Computed values

Formula, Space group, Functional, Result
VRh2Zn, "P4/mmm, No. 123", r²SCAN, Vzz(Zn) 0.41 ×10²¹ V/m²; EFG asymmetry (Zn) 0.00; Zn quadrupolar coupling constant CQ (absolute value) 1.20 MHz; max. NQR freq. (Zn) 0.359 MHz
Sc4Ru2CuZn, R-3m, r²SCAN, average Bader volume of Sc 10.8 Å³; average Bader volume of Ru 26.7 Å³; average Bader volume of Cu 19.1 Å³; average Bader volume of Zn 19.2 Å³